## Ru(PF3)5 (g) + 15 HCHO (g) = Ru (s) + 15 CO (g) + 5 PH3 (g) + 15 HF (g)
RPBE//rev-vdW-DF2 results
remark: this method missed its lab check, putting depositions too far uphill
ΔE_elec of reaction: 11.91 eV
ΔG_rxn (200 °C, each gas at 1 bar): -3.03 eV
ΔG_rxn (300 °C, each gas at 1 bar): -5.80 eV
ΔG_rxn (400 °C, each gas at 1 bar): -8.57 eV

## the reaction MoBr4(g) + 4 SiH4(g) → MoSi2(s) + 2 SiBr2(g) + 8 H2(g)
rev-vdW-DF2 results
remark: this method missed its lab check, putting depositions too far uphill
ΔE_elec of reaction: -1.43 eV
ΔG_rxn (200 °C, each gas at 1 bar): -4.36 eV
ΔG_rxn (300 °C, each gas at 1 bar): -4.91 eV
ΔG_rxn (400 °C, each gas at 1 bar): -5.47 eV

## reaction 6 Al(CH3CH(CH2)CH3)3(g) + 1/2 [ScCl3]2(g) → Al3Sc(s) + 3 Al(CH3CH(CH2)CH3)2Cl(g) + 12 CH3C(CH2)CH3(g) + 6 H2(g)
r2SCAN+rVV10//rev-vdW-DF2 results
remark: this method missed its lab check, putting depositions too far uphill
ΔE_elec of reaction: 9.29 eV
ΔG_rxn (200 °C, each gas at 1 bar): -2.63 eV
ΔG_rxn (300 °C, each gas at 1 bar): -4.75 eV
ΔG_rxn (400 °C, each gas at 1 bar): -6.88 eV

## reaction Rh(acac)(CO)2(g) + 6 HCOOH(g) → Rh(s) + 13 CO(g) + 13/2 H2(g) + 3 H2O(g), acac: acetylacetonate
optB88-vdW//rev-vdW-DF2 results
remark: this method missed its lab check, putting depositions too far uphill
ΔE_elec of reaction: 13.43 eV
ΔG_rxn (200 °C, each gas at 1 bar): 0.89 eV
ΔG_rxn (300 °C, each gas at 1 bar): -1.29 eV
ΔG_rxn (400 °C, each gas at 1 bar): -3.46 eV

## reaction TaBr5(g) + 2 SiCl4(g) + 13/2 H2(g) → TaSi2(s) + 5 HBr(g) + 8 HCl(g)
rev-vdW-DF2 results
remark: this method missed its lab check, putting depositions too far uphill
ΔE_elec of reaction: 8.44 eV
ΔG_rxn (200 °C, each gas at 1 bar): 5.71 eV
ΔG_rxn (300 °C, each gas at 1 bar): 5.15 eV
ΔG_rxn (400 °C, each gas at 1 bar): 4.60 eV

## reaction MoO2(acac)2(g) + 12/7 Al(CH3)3(g) → Mo(s) + 12/7 Al(acac)(CH3)2(g) + 2/7 Hacac(g) + 3/7 CHCCCH(g) + 2 H2O(g), Hacac: acetylacetone (enol), acac: acetylacetonate
r2SCAN+rVV10//rev-vdW-DF2 results
remark: this method missed its lab check, putting depositions too far uphill
ΔE_elec of reaction: -0.41 eV
ΔG_rxn (200 °C, each gas at 1 bar): -1.42 eV
ΔG_rxn (300 °C, each gas at 1 bar): -1.63 eV
ΔG_rxn (400 °C, each gas at 1 bar): -1.84 eV

## reaction Ni(dmap)2(g) + 2 SiH4(g) → NiSi2(s) + 2 CH3N(CH3)CH2C(CH3)O(g) + 5 H2(g), dmap: 1-dimethylamino-2-propoxide
r2SCAN+rVV10//rev-vdW-DF2 results
remark: this method missed its lab check, putting depositions too far uphill
ΔE_elec of reaction: -0.04 eV
ΔG_rxn (200 °C, each gas at 1 bar): -3.32 eV
ΔG_rxn (300 °C, each gas at 1 bar): -3.90 eV
ΔG_rxn (400 °C, each gas at 1 bar): -4.50 eV

## reaction Ir(C2H4)2(acac)(g) + 5/2 H2(g) → Ir(s) + 2 C2H4(g) + 2 CO(g) + 3 CH4(g), acac: acetylacetonate
rev-vdW-DF2 results
remark: this method missed its lab check, putting depositions too far uphill
ΔE_elec of reaction: -0.30 eV
ΔG_rxn (200 °C, each gas at 1 bar): -3.07 eV
ΔG_rxn (300 °C, each gas at 1 bar): -3.65 eV
ΔG_rxn (400 °C, each gas at 1 bar): -4.22 eV

## the reaction TiCl4(g) + 2 SiHCl3(g) + 4 H2(g) → TiSi2(s) + 10 HCl(g)
optB88-vdW//rev-vdW-DF2 results
remark: this method missed its lab check, putting depositions too far uphill
ΔE_elec of reaction: 8.36 eV
ΔG_rxn (200 °C, each gas at 1 bar): 6.35 eV
ΔG_rxn (300 °C, each gas at 1 bar): 5.93 eV
ΔG_rxn (400 °C, each gas at 1 bar): 5.52 eV

## overall reaction 2 Ru(CO)5(g) + 6 SiH2I2(g) → Ru2Si3(s) + 3 SiI4(g) + 10 CO(g) + 6 H2(g)
optB88-vdW//rev-vdW-DF2 results
remark: this method missed its lab check, putting depositions too far uphill
ΔE_elec of reaction: 3.52 eV
ΔG_rxn (200 °C, each gas at 1 bar): -3.36 eV
ΔG_rxn (300 °C, each gas at 1 bar): -4.65 eV
ΔG_rxn (400 °C, each gas at 1 bar): -5.93 eV

## reaction TiCpCl3(g) + 3 Al(CH3)3(g) + 9/2 H2(g) → TiAl(s) + AlCp(g) + AlCl3(g) + 9 CH4(g)
rev-vdW-DF2 results
remark: this method missed its lab check, putting depositions too far uphill
ΔE_elec of reaction: -4.28 eV
ΔG_rxn (200 °C, each gas at 1 bar): -4.34 eV
ΔG_rxn (300 °C, each gas at 1 bar): -4.49 eV
ΔG_rxn (400 °C, each gas at 1 bar): -4.61 eV

## the reaction Co(acac)2(g) + 2 SiH3CH3(g) → CoSi2(s) + 4 C2H2(g) + 4 CO(g) + 9 H2(g), acac: acetylacetonate
rev-vdW-DF2 results
remark: this method missed its lab check, putting depositions too far uphill
ΔE_elec of reaction: 15.36 eV
ΔG_rxn (200 °C, each gas at 1 bar): 4.29 eV
ΔG_rxn (300 °C, each gas at 1 bar): 2.38 eV
ΔG_rxn (400 °C, each gas at 1 bar): 0.45 eV

## reaction W((CH3)3CN)2(N(CH3)2)2(g) + 5 SiH2I2(g) → WSi2(s) + 2 CH3C(CH2)CH3(g) + 2 CH3NCH2(g) + 3 SiI2(g) + 2 H2(g) + 2 NH3(g) + 4 HI(g)
rev-vdW-DF2 results
remark: this method missed its lab check, putting depositions too far uphill
ΔE_elec of reaction: 7.75 eV
ΔG_rxn (200 °C, each gas at 1 bar): 1.07 eV
ΔG_rxn (300 °C, each gas at 1 bar): -0.20 eV
ΔG_rxn (400 °C, each gas at 1 bar): -1.48 eV

## reaction Ta((CH3)3CN)(N(CH3)2)3(g) → Ta(s) + CH3C(CH2)CH3(g) + 3 CH3NCH2(g) + 2 H2(g) + 1/2 N2(g)
optB88-vdW//rev-vdW-DF2 results
remark: this method missed its lab check, putting depositions too far uphill
ΔE_elec of reaction: 5.82 eV
ΔG_rxn (200 °C, each gas at 1 bar): 1.16 eV
ΔG_rxn (300 °C, each gas at 1 bar): 0.34 eV
ΔG_rxn (400 °C, each gas at 1 bar): -0.48 eV

## reaction Ni(EtCp)2(g) + 3 AlH(CH3)2(g) → NiAl(s) + 2 Al(CH3)3(g) + 2 cyclo[C(CHCH3)CHCHCHCH](g) + 5/2 H2(g)
rev-vdW-DF2 results
remark: this method missed its lab check, putting depositions too far uphill
ΔE_elec of reaction: -1.23 eV
ΔG_rxn (200 °C, each gas at 1 bar): -2.84 eV
ΔG_rxn (300 °C, each gas at 1 bar): -3.13 eV
ΔG_rxn (400 °C, each gas at 1 bar): -3.42 eV

## reaction Ru(acac)3(g) + Al(CH3)3(g) → RuAl(s) + Hacac(g) + 3/2 CH3CCC(CH3)O(g) + CH3CHO(g) + 3/2 CO(g) + 1/2 H2(g) + 2 CH4(g), Hacac: acetylacetone (enol), acac: acetylacetonate
optB88-vdW//rev-vdW-DF2 results
remark: this method missed its lab check, putting depositions too far uphill
ΔE_elec of reaction: 3.13 eV
ΔG_rxn (200 °C, each gas at 1 bar): -1.38 eV
ΔG_rxn (300 °C, each gas at 1 bar): -2.23 eV
ΔG_rxn (400 °C, each gas at 1 bar): -3.07 eV

## the reaction 1/3 IrAl(s) + Al(CH3)2Cl(g) → 1/3 AlCl3(s) + 1/3 IrAl3(s) + 1/2 C(s) + 3/2 CH4(g)
optB88-vdW//rev-vdW-DF2 results
remark: this method missed its lab check, putting depositions too far uphill
ΔE_elec of reaction: -1.29 eV
ΔG_rxn (200 °C, each gas at 1 bar): -1.14 eV
ΔG_rxn (300 °C, each gas at 1 bar): -1.12 eV
ΔG_rxn (400 °C, each gas at 1 bar): -1.09 eV

## reaction 2 Ni(CH2CHCH2)Cp(g) + 1/2 Si2Cl6(g) + 11/10 H2(g) → Ni2Si(s) + 16/5 CpH(g) + 3 HCl(g)
RPBE//rev-vdW-DF2 results
remark: this method missed its lab check, putting depositions too far uphill
ΔE_elec of reaction: -0.01 eV
ΔG_rxn (200 °C, each gas at 1 bar): -1.92 eV
ΔG_rxn (300 °C, each gas at 1 bar): -2.29 eV
ΔG_rxn (400 °C, each gas at 1 bar): -2.64 eV

## reaction 3 Rh(C2H4)2Cp(g) + 2 Si2H6(g) → Rh3Si4(s) + 3 CpH(g) + 6 C2H4(g) + 9/2 H2(g)
r2SCAN+rVV10//rev-vdW-DF2 results
remark: this method missed its lab check, putting depositions too far uphill
ΔE_elec of reaction: -4.70 eV
ΔG_rxn (200 °C, each gas at 1 bar): -10.34 eV
ΔG_rxn (300 °C, each gas at 1 bar): -11.44 eV
ΔG_rxn (400 °C, each gas at 1 bar): -12.53 eV

## reaction Nb(N(CH3)2)5(g) + 2/3 Si3H8(g) → NbSi2(s) + 5 CH3NCH2(g) + 31/6 H2(g)
r2SCAN+rVV10//rev-vdW-DF2 results
remark: this method missed its lab check, putting depositions too far uphill
ΔE_elec of reaction: 5.18 eV
ΔG_rxn (200 °C, each gas at 1 bar): -1.38 eV
ΔG_rxn (300 °C, each gas at 1 bar): -2.54 eV
ΔG_rxn (400 °C, each gas at 1 bar): -3.71 eV

## reaction TiCl4(g) + 5/2 SiHCl3(g) + 3/2 H2(g) → TiSi(s) + 3/2 SiCl4(g) + 11/2 HCl(g)
rev-vdW-DF2 results
remark: this method missed its lab check, putting depositions too far uphill
ΔE_elec of reaction: 4.36 eV
ΔG_rxn (200 °C, each gas at 1 bar): 3.21 eV
ΔG_rxn (300 °C, each gas at 1 bar): 2.98 eV
ΔG_rxn (400 °C, each gas at 1 bar): 2.75 eV

## reaction Ir(EtCp)(cod)(g) + SiCl4(g) + 9/2 H2(g) → IrSi(s) + cyclo[C(CHCH3)CHCHCHCH](g) + 2 C2H4(g) + C2H2(g) + 2 CH4(g) + 4 HCl(g), cod: 1,5-cyclooctadiene
RPBE//rev-vdW-DF2 results
remark: this method missed its lab check, putting depositions too far uphill
ΔE_elec of reaction: 2.16 eV
ΔG_rxn (200 °C, each gas at 1 bar): -1.22 eV
ΔG_rxn (300 °C, each gas at 1 bar): -1.93 eV
ΔG_rxn (400 °C, each gas at 1 bar): -2.63 eV

## reaction Ru(CO)4(g) + 2 [Al(CH3)2Cl]2(g) → RuAl2(s) + 2 Al(CH3)Cl2(g) + 4 CO(g) + 6 CH3(g)
r2SCAN+rVV10//rev-vdW-DF2 results
remark: this method missed its lab check, putting depositions too far uphill
ΔE_elec of reaction: 12.73 eV
ΔG_rxn (200 °C, each gas at 1 bar): 5.80 eV
ΔG_rxn (300 °C, each gas at 1 bar): 4.53 eV
ΔG_rxn (400 °C, each gas at 1 bar): 3.28 eV